* ArTl2BaO2 in #166: rev-vdW-DF2 cell volume per atom 26.8 Å³ per atom